monoclinic F5 O1 V3 [#12] / r²SCAN+U / dE_g/dP: -7.9 meV/GPa / calculated change in band gap per unit volumetric strain: 0.99 eV / calculated direct-gap volume deformation potential aV: 1.00 eV / fractional change in magnetic moment per fractional change in volume: 0.16 / bulk modulus under hydrostatic loading: 126 GPa
tetragonal In1 Pt2 Sb1 Ti2 [#122] / r²SCAN / dE_g/dP: 6.4 meV/GPa / calculated change in band gap per unit volumetric strain: -0.94 eV / calculated direct-gap volume deformation potential aV: -0.94 eV / bulk modulus under hydrostatic loading: 147 GPa
tetragonal Cr5 S8 Zn1 [#119] / r²SCAN / dE_g/dP: 18.5 meV/GPa / calculated change in band gap per unit volumetric strain: -1.69 eV / calculated direct-gap volume deformation potential aV: -1.55 eV / fractional change in magnetic moment per fractional change in volume: 0.32 / bulk modulus under hydrostatic loading: 91.4 GPa
triclinic PdC₁₀N₂H₁₀Cl₂ [#2] / r²SCAN+rVV10 / dE_g/dP: -0.4 meV/GPa / calculated change in band gap per unit volumetric strain: 0.01 eV / calculated direct-gap volume deformation potential aV: -0.10 eV / bulk modulus under hydrostatic loading: 12.7 GPa
C14H8S2 [P21/c] / r²SCAN+rVV10 / dE_g/dP: -93.2 meV/GPa / calculated change in band gap per unit volumetric strain: 1.11 eV / calculated direct-gap volume deformation potential aV: 0.49 eV / bulk modulus under hydrostatic loading: 11.9 GPa
monoclinic Ba2 F10 Mg2 Mn1 [#12] / r²SCAN+U / dE_g/dP: 34.8 meV/GPa / calculated change in band gap per unit volumetric strain: -2.44 eV / calculated direct-gap volume deformation potential aV: -2.38 eV / fractional change in magnetic moment per fractional change in volume: 0.00 / bulk modulus under hydrostatic loading: 70.2 GPa
rhombohedral ordered Ba₀.₅Sr₀.₅Se₀.₅S₀.₅ [#160] / r²SCAN+rVV10 / dE_g/dP: -41.0 meV/GPa / calculated change in band gap per unit volumetric strain: 1.91 eV / calculated direct-gap volume deformation potential aV: 1.96 eV / bulk modulus under hydrostatic loading: 46.5 GPa
CsSb2O4(PO4) [C2/m] / r²SCAN / dE_g/dP: 124 meV/GPa / calculated change in band gap per unit volumetric strain: -10.4 eV / calculated direct-gap volume deformation potential aV: -10.6 eV / bulk modulus under hydrostatic loading: 83.8 GPa